{"compound": "H migration (inward) at IrSi(011) (Si termination)", "system": "axes b < a < c, the most weakly bound atom of an adsorbed layer of 10.2 H atoms/nm² (8 per cell), with the others left on the surface, from its most stable site on the surface to that up to 2.15 Å deep, no tunneling", "method": "BEEF-vdW + harmonic transition-state theory on rescaled rev-vdW-DF2 geometries and vibrations", "remark": "not checked against measurements", "base-10 logarithm of the rate constant in s⁻¹ at 200 °C": -4.0, "base-10 logarithm of the rate constant in s⁻¹ at 300 °C": -1.0, "base-10 logarithm of the rate constant in s⁻¹ at 400 °C": 1.1}
{"compound": "the reaction Rh(CH2CHCHCH2)(Cp)* → Rh(CH2CHCCH2)(Cp)* + H* on Rh(211) precovered with 11.2 H per nm²", "system": "1.78 nm² cell", "method": "r2SCAN+rVV10//rev-vdW-DF2", "remark": "the same calculation in rev-vdW-DF2 missed its lab check on clean surfaces' barriers; the slab's lower magnetic state isn't used", "Ea from the adsorbed reactant [eV]": 0.53, "Ea,app (from the gas-phase reactant) [eV]": -2.93}
{"compound": "near-interface oxygen vacancy in a-Al2O3/a-InGaZnO4", "system": "a-Al2O3 side, 0.4 Å from interface 2, local coordination 2 Al + 2 In", "method": "r2SCAN", "remark": "one site in one model; includes a wider rearrangement of the stack; not converged with the cell's size; an unsure charge correction; a lower structure may be missing; the same calculation in HSE06 missed its lab check", "effective Hubbard correlation energy U of the defect at charge +1 [eV]": -1.34}
{"compound": "substitutional nitrogen impurity (N_O) in amorphous In-Ga-Zn-O of composition In:Ga:Zn = 1:4:1", "system": "3-fold O site, pre-defect bonds to Ga of 1.85/1.91/2.01 Å", "method": "HISS", "remark": "a learned potential made the glass; not checked against measurements, and a related check on crystals missed; one site in one model", "V_O filling energy per ½N2 (charge 0 vacant, -1 occupied, εF at the CBM, negative if energy is released) [eV]": -0.82, "V_O filling energy per ½N2 (charge +2 vacant, -1 occupied, εF at the CBM, negative if energy is released) [eV]": -1.32}
{"compound": "amorphous In-Ga-Zn oxide (In:Ga:Zn = 1:1:2)", "system": "Ga atom (bonded to 4 O; 3.82 Å from the defect) at interstitial H (charge +1; as a hydroxyl; nearest metals Zn at 2.6 Å, In at 2.6 Å, In at 2.8 Å, Zn at 2.8 Å and Ga at 3.0 Å)", "method": "HSE06 on r2SCAN geometries", "remark": "such values missed their lab check; a learned potential made the glass; the sign means little, as η is near 1", "⁷¹Ga quadrupole coupling constant (C_Q) [MHz]": -15.7}
{"compound": "Ni3Si", "space_group": "Pm-3m", "system": "C trapped at a vacancy of Si, vacancy creation plus C insertion beside 4 Ni, CH4 dissociating to supply C and give off H2, removed Si at the pure element's chemical potential", "method": "RPBE on rescaled r2SCAN geometries", "remark": "not checked against measurements", "solution energy without ZPE correction [eV]": 5.57, "energy of solution corrected for zero-point vibrations using r2SCAN frequencies [eV]": 5.02}
{"compound": "alpha-quartz SiO2(0001) bearing 9.7 geminal silanol groups per square nanometer", "system": "N atom (in NH; bonded to H, and to O and Si of the surface) of reacted NH (turned into H2NO (with OH from the slab, on Si)), adsorbate coverage of 0.70 per nm²", "method": "PBEsol ΔSCF on r2SCAN+rVV10 geometries", "remark": "not checked against measurements; other products may be lower", "N 1s core-level shift with respect to N bound to 3 H atoms in gaseous NH3 [eV]": 0.25}
{"compound": "polar orthorhombic (Pca21) ZrO2 with Sc on 6.25% of the cation sites and V on 6.25% of the cation sites", "system": "fully relaxed, single Zr28Sc2V2O64 SQS", "method": "r2SCAN+rVV10", "ECN(Sc)": 6.3, "mean interatomic distance from Sc to its bonded neighbors [angstrom]": 2.138, "ECN(Zr)": 6.4, "mean interatomic distance from Zr to its bonded neighbors [angstrom]": 2.132, "ECN(V)": 4.7, "mean interatomic distance from V to its bonded neighbors [angstrom]": 1.840}
{"compound": "gaseous RuCl3Br", "system": "name: bromotrichlororuthenium", "method": "ωB97M-V//ωB97X-D3(BJ)", "remark": "not checked against measurements", "first VDE of the corresponding monoanion [eV]": 4.97}
{"compound": "amorphous AlF3 model", "system": "reaction Al(HCOO)2* + F* → Al vacancy + AlF(HCOO)2(g) at a top Al atom (originally bonded to 5 F), 1.39 nm^2 surface supercell", "method": "r2SCAN+rVV10", "remark": "not checked against measurements; a state may be metastable; one site of one small amorphous model", "E_des of the etch product [eV]": 4.22}
{"compound": "gas-phase dissociative ionization e⁻ + PH2Ph → PH2⁺ + Ph + 2 e⁻", "method": "r2SCAN-D4//ωB97X-D3(BJ)", "remark": "not checked against measurements", "thermochemical threshold Eth(0 K) [eV]": 13.36}
{"compound": "Al-terminated Cmmm Al2Ti(010) with a flat, clean surface", "system": "cut with its top layer 1.89 Å above the next (Ti) layer, primitive surface cell, with the a axis shorter than b", "method": "r2SCAN", "remark": "not checked against measurements", "interband reflection probability of electrons": 0.02}
{"compound": "bare Mo(110) surface", "system": "1-hexene adsorbed, simulation cell cross-section 1.12 nm²", "method": "r2SCAN+rVV10", "d_min(C_molecule–Mo_surface) [angstrom]": 2.18, "greatest lengthening of any carbon–carbon bond in the molecule upon adsorption [%]": 14, "net Bader charge of the adsorbed molecule [e]": -0.88}
{"compound": "amorphous In-Ga-Zn-O (In:Ga:Zn = 1:1:4)", "system": "O atom (of a hydroxyl; neighbours Zn at 2.02 Å (which has 4 O), Zn at 2.14 Å (3 O), In at 2.16 Å (5 O); H at 0.984 Å; 0.98 Å from the defect) at interstitial H (charge -1; as a hydroxyl; nearest metals Ga at 2.5 Å, Zn at 2.6 Å, Zn at 2.6 Å, In at 2.6 Å and Zn at 2.7 Å)", "method": "LAK on r2SCAN geometries", "remark": "such values missed their lab check; a learned potential made the glass; it may ionize in a larger cell; metals trap two of the electrons, and in HSE06 such forms are almost never as stable as charge +1", "¹⁷O QCC (C_Q) [MHz]": -5.79, "quadrupolar asymmetry parameter ηQ": 0.57}
{"compound": "AlCl3 on TiN(111) capped by 1 ML O in the N lattice sites of the next layer", "system": "molecular adsorption, coverage 1.08 nm⁻²", "method": "r2SCAN+rVV10", "remark": "an idealized termination; a bond of the surface opens", "Bader charge on the adsorbate (net, positive for electron loss) [e]": 0.17, "ΔWF on adsorption [eV]": -0.02}
{"compound": "the gas-phase dissociation BCl2(OSiMe3)⁺ → BCl(OSiMe3) + Cl⁺", "method": "ωB97M-V//ωB97X-D3(BJ)", "remark": "not checked against measurements", "dissociation energy D_0 [eV]": 8.50}
{"compound": "reaction Al(CH3)2(Cp)* → Al(CH3)(Cp)* + CH3* on Al/Co-terminated CoAl(110)", "method": "harmonic transition-state theory on r2SCAN+rVV10//rev-vdW-DF2", "remark": "the same calculation in rev-vdW-DF2 missed its lab check on barriers; no saddle, as the path falls straight to the products; the slab's lower magnetic state isn't used", "200 °C forward rate constant, log10(k/s⁻¹)": 12.6, "300 °C forward rate constant, log10(k/s⁻¹)": 12.8, "400 °C forward rate constant, log10(k/s⁻¹)": 12.9, "log₁₀(k_−1/s⁻¹), reverse step, per site with θ = 1 for each reacting adsorbate, T = 300 °C": -0.6, "base-10 logarithm of the reactive sticking coefficient at 300 °C": 0.0}
{"compound": "monoclinic HfO2", "space_group": "P21/c", "system": "interstitial Co, net spin 1 μB at charge 0 and 0 μB at charge -1", "method": "DD-r2SCAN", "remark": "such values missed their lab check", "Franck–Condon shift dFC in charge state 0, from the geometry of charge state -1 [eV]": 0.94, "SHR in charge state 0, from the geometry of charge state -1": 30, "ħΩ (charge 0, 0/-1 configuration coordinate) [meV]": 24, "Franck–Condon shift dFC in charge state -1, from the geometry of charge state 0 [eV]": 0.89, "SHR in charge state -1, from the geometry of charge state 0": 29, "ħΩ (charge -1, 0/-1 configuration coordinate) [meV]": 24}
{"compound": "Pt(CH3)2(CO)2 + SiH2Cl2 → Pt(CH3)Cl(CO)2 + SiH2ClCH3 ligand-exchange transition state in the gas phase", "system": "on the singlet surface", "method": "ωB97X-D3(BJ)", "r(Si–C) for the bond being formed [angstrom]": 1.96, "Mayer bond order of the developing silicon–carbon bond": 0.88}
{"compound": "the reaction CH3NH* → CH2NH* + H* on Si-terminated tetragonal MoSi2(112)", "method": "harmonic transition-state theory on optB88-vdW//rev-vdW-DF2", "remark": "the same calculation in rev-vdW-DF2 missed its lab check on barriers", "200 °C forward rate constant, log10(k/s⁻¹)": -0.2, "300 °C forward rate constant, log10(k/s⁻¹)": 1.8, "400 °C forward rate constant, log10(k/s⁻¹)": 3.3, "log₁₀(k_−1/s⁻¹), reverse step, per site with θ = 1 for each reacting adsorbate, T = 300 °C": 4.8}
{"compound": "bare Cu(111)", "system": "ordered monolayer of the phosphonic acid C12H27O3P (R-PO(OH)2 → RPO3H* + ½ H2, R = dodecyl)", "method": "optB88-vdW on rev-vdW-DF2 geometries", "remark": "this kind of calculation missed its lab check", "coverage Γ of lowest E per molecule (tested at 3.64, 4.55 and 5.21) [molecules/nm²]": 4.55}
{"compound": "gas-phase dissociative ionization e⁻ + PhSH → C6H5S (SMILES [S]c1ccccc1) + H⁺ + 2 e⁻", "system": "parent molecule: benzenethiol", "method": "B2GP-PLYP-D3(BJ)//ωB97X-D3(BJ)", "remark": "not checked against measurements", "thermochemical threshold Eth(0 K) [eV]": 16.94}
{"compound": "amorphous In-Ga-Zn-O (In:Ga:Zn = 10:1:1)", "system": "In atom (neighbours O at 2.08, 2.14, 2.17, 2.21, 2.27 and 2.31 Å; nearest metal In at 3.21 Å; 4.69 Å from the defect) at an O vacancy (charge +1; the missing O was bonded to 4 In; nearest metals In at 2.2 Å, In at 2.2 Å, In at 2.3 Å, In at 2.3 Å and In at 3.4 Å)", "method": "HSE06 on r2SCAN geometries", "remark": "not checked against measurements; a learned potential made the glass; it may ionize in a larger cell; this method's Ga and In couplings were 30 to 70% too small in two measured radicals; the isotropic part lacks core polarization; this form is never the stable one in HSE06", "isotropic ¹¹⁵In HFCC [MHz]": 169, "principal ¹¹⁵In hyperfine coupling constant of least magnitude [MHz]": 165, "second-strongest principal hyperfine coupling to the indium-115 nucleus [MHz]": 165, "principal ¹¹⁵In hyperfine coupling constant of greatest magnitude [MHz]": 175}
{"compound": "an extra In atom in borosilicate glass with four B to 15 Si", "system": "mean over cells' lowest sites", "method": "HSE06 on r2SCAN geometries", "remark": "not checked against measurements; the glass is a bond-switching model", "(+3/+1) CTL above the VBM [eV]": 0.49, "(+1/0) CTL above the VBM [eV]": 5.64}
{"compound": "V_S+V_S pair on adjacent sites of one surface sublayer in unsupported monolayer 1T-PtS2", "method": "rev-vdW-DF2", "remark": "not checked against measurements", "q = 0 formation energy w.r.t. α-S [eV]": 3.70, "E_f (q = 0, Pt-rich) [eV]": 2.71, "E_f (q = 0, S-rich) [eV]": 3.70}
{"compound": "gas-phase dissociative ionization e⁻ + BMe2(PH3) → BMe(PH3) + CH3⁺ + 2 e⁻", "method": "r2SCAN-D4//ωB97X-D3(BJ)", "remark": "not checked against measurements; a ground state's spin is unsure", "thermochemical threshold Eth(0 K) [eV]": 13.75}
{"compound": "bare AlN(10-10)", "system": "reaction GaCl3(g) → GaCl2* + Cl* (dissociative adsorption; GaCl2 goes to the N atom and Cl to the Al atom) at two bonded surface atoms (bare Al and bare N), periodic surface cell, 1.23 nm²", "method": "r2SCAN+rVV10", "remark": "this method missed its lab check on barriers; a higher saddle may lie on the way; the saddle covers only a later part of the step; the saddle may be that of another motion", "activation energy from the adsorbed state [eV]": 0.12, "apparent activation energy (TS relative to the separated reactants) [eV]": -3.85, "backward reaction barrier [eV]": 0.25}
{"compound": "gas-phase abstraction Ti(N(CH3)2)4 + H → Ti(CH3NCH2)(N(CH3)2)3 + H2", "method": "transition-state theory with Eckart tunneling on PW6B95-D3(BJ)//ωB97X-D3(BJ)", "remark": "not checked against measurements", "log10 of the high-pressure-limit rate constant (cm³ molecule⁻¹ s⁻¹) at 100 °C": -10.6, "log10 of the high-pressure-limit rate constant (cm³ molecule⁻¹ s⁻¹) at 200 °C": -10.5, "log10 of the high-pressure-limit rate constant (cm³ molecule⁻¹ s⁻¹) at 300 °C": -10.4, "log10 of the high-pressure-limit rate constant (cm³ molecule⁻¹ s⁻¹) at 400 °C": -10.4}
{"compound": "[La(H2O)9]³⁺(aq) + HO2⁻(aq) ⇌ [La(HO2)(H2O)7]²⁺(aq) + 2 H2O", "system": "ligand, in any protonation state: peroxide", "method": "ωB97M-V/SMD//B3LYP-D4 with no outer waters", "remark": "this method missed its lab check; the method's mean absolute error on like measurements is 8.1 log units", "log10 of the stability constant at 25 °C": 10.6, "ΔrG° at 25 °C [kJ mol⁻¹]": -60.5}
{"compound": "an O vacancy holding one H in amorphous Ga-Zn oxide (Ga:Zn = 5:1)", "system": "charge 0, with H bonded to Ga at 1.57 Å, Ga at 2.08 Å, and 2.52 Å from the nearest O", "method": "r2SCAN", "remark": "a learned potential made the glass", "net Bader charge of H [e]": -0.41}
{"compound": "bare Ru(0001) surface", "system": "reaction [C4H9S]* + Hf(NEtMe)4 → NEtMe* + [C4H9S]Hf(NEtMe)3 (Hf(NEtMe)4 = tetrakis(ethylmethylamido)hafnium) at a full inhibitor layer of butanethiol (bound by BuSH → C4H9S* + ½ H2; 5.7 per nm²), at a gas pressure of 10 Pa, in a 1.57 nm² simulation cell", "method": "transition-state theory on optB88-vdW//r2SCAN+rVV10", "remark": "not checked against measurements; a surface atom is drawn up, over an unknown barrier; an inhibitor lifts off the surface, over an unknown barrier; from a constrained structure, not a true saddle; the final products' energy is unknown; with estimated vibrations", "log₁₀ of the net reaction rate per surface site (s⁻¹) at 150 °C, side reactions ignored": -87.1, "log₁₀ of the net reaction rate per surface site (s⁻¹) at 250 °C, side reactions ignored": -71.7, "log₁₀ of the net reaction rate per surface site (s⁻¹) at 350 °C, side reactions ignored": -61.3}
{"compound": "formation of PtH(OH)Cl2(CO)2 from PtCl2(CO)2 and H2O by gas-phase oxidative addition", "method": "PBE0-D3(BJ)//ωB97X-D3(BJ)", "remark": "the same calculation in ωB97M-V missed its lab check on activation energies", "enthalpic barrier at 298 K from infinitely separated reactants along the singlet reaction path [kJ mol⁻¹]": 263.2}